{"formula": "MnCoZrSi2", "sg": "I-4m2, no. 119", "xc": "MACE-MPA-0 (machine-learned potential)", "bulk modulus B0 [GPa]": 165}